First-principles data

cobalt monosilicide (P2_1/c, No. 14), (104) facet, spin-unpolarized by r²SCAN => WF 4.9 eV [measured: CoSi (P213): work function = 4.87 eV (polycrystal)]
Co3 Rh1 (Fm-3m, No. 225), (311) facet by r²SCAN => WF 4.4 eV
Fe1 Ge1 Nb1 (Pnma, No. 62), (013) facet by r²SCAN => WF 4.4 eV
C7 Cr2 Ti5 (P-1, No. 2), (-112) facet by r²SCAN => WF 4.2 eV
InGe14As (F-43m), (110) surface by r²SCAN => WF 4.8 eV
Ag1 Ni1 Pd2 (P4/mmm, No. 123), (103) facet by r²SCAN => WF 4.6 eV
Fe2 Mn1 Pd1 (Immm, No. 71), (100) facet by r²SCAN => WF 3.9 eV
Pd2 Ti1 Zn1 (Fm-3m, No. 225), (110) facet by PBEsol => WF 4.5 eV
ordered Zr0.5Ti1.5C (P-3m1, No. 164), (0001) facet by r²SCAN => WF 3.7 eV
As1 Mn4 Po2 (I4/mmm, No. 139), (001) facet, spin-unpolarized by r²SCAN => WF 4.0 eV
Na2 Sn1 Zn1 (Cmcm, No. 63), (310) facet by r²SCAN => WF 3.4 eV
Fe3 Ni2 (C2/m, No. 12), (101) facet by PBEsol => WF 4.2 eV
rhodium(III) oxide (Immm, No. 71), (011) facet by r²SCAN => WF 6.1 eV
Mo4 Nb2 W3 (P-3m1, No. 164), (10-10) facet by r²SCAN => WF 4.0 eV
Fe1 W1 (P6_3/mmc, No. 194), (10-10) facet by r²SCAN => WF 4.5 eV
Co1 Fe2 Sb3 (P6_3/mmc, No. 194), (10-11) facet by r²SCAN => WF 4.4 eV
Mn5 Pd1 Pt4 (P4/m, No. 83), (100) facet by r²SCAN => WF 4.1 eV
Heusler Fe2TiAl, (311) facet by r²SCAN => WF 3.7 eV
Bi2 Se1 Y2 Zr1 (P6_3/mmc, No. 194), (10-13) facet by r²SCAN => WF 3.9 eV
Cu1 Ni3 O4 (I4/mmm, No. 139), (100) facet by r²SCAN => WF 4.1 eV
YFeRu (Imma), (001) surface by r²SCAN => WF 3.3 eV
Fe2 Ge1 (Pbcm, No. 57), (011) facet by r2SCAN+rVV10 => WF 4.6 eV
Rh2 Sb3 Y3 (Cmcm, No. 63), (041) facet by r²SCAN => WF 3.3 eV
Al2 Ni1 Rh1 (P4/mmm, No. 123), (110) facet, spin-unpolarized by r²SCAN => WF 4.8 eV